Simulation summary

Crystal	System	Functional	Remark	Nuclear quadrupole coupling constant C_Q of ¹⁷O [MHz]	η (EFG)
a-InGaZnO4 (low density, 5.24 g/cc)	O atom (bonded to 2 In and 1 Zn at 1.86 to 2.06 Å), defect-free, quenched sample 1	r2SCAN	such values missed their lab check; a learned potential made the glass	3.05	0.47